Within SevenNet-l3i5+D3(BJ) (machine-learned potential), Ca4H3F5 (Pm) is found to have a bulk modulus of 74 GPa. WMoAl2N4 (P3m1) was studied in PET-MAD-S 1.6 (machine-learned potential), where its bulk modulus equals 229 GPa. Within EAM (force field), TiPtCo2 (P2_1/m) is found to have a bulk modulus of 177 GPa. Ti12SnPb3 (Imm2) was studied in PET-MAD-S 1.6 (machine-learned potential), where its bulk modulus equals 98 GPa. ordered Hg0.25Zn0.75Se (Pmn2_1) was studied in Stillinger-Weber (force field), where its bulk modulus equals 62 GPa. Within EAM (force field), TiMoW4PtAl (Pm) is found to have a bulk modulus of 259 GPa. Hf2AlC MAX phase was studied in PET-MAD-S 1.6 (machine-learned potential), where its bulk modulus equals 133 GPa. Within PET-OMat-S (machine-learned potential), Mg2Co3CuO6 (Pm) (remark: not the ground state) is found to have a bulk modulus of 138 GPa. Within PET-OMat-S (machine-learned potential), CoMg7Zn (P-6) is found to have a bulk modulus of 43 GPa. Within DFT (PBEsol), Y3Au2Ga (P4/mmm) is found to have a bulk modulus of 87 GPa. Within DFT (PBEsol), SrPtGa3 (I4mm) is found to have a bulk modulus of 78 GPa. Within PET-OMat-S (machine-learned potential), Ti6Ir5 (Cmmm) is found to have a bulk modulus of 193 GPa. LuSc3Ge4 (Cm) was studied in PET-OMat-S (machine-learned potential), where its bulk modulus equals 88 GPa. ZnWN2 (P63/mmc) was studied in DFT (PBEsol), where its bulk modulus equals 286 GPa. Mn3Ge2 (R-3m) was studied in PET-OMat-S (machine-learned potential), where its bulk modulus equals 102 GPa. Within DFT (PBEsol), CaPdAuAg (I-4m2) is found to have a bulk modulus of 99 GPa.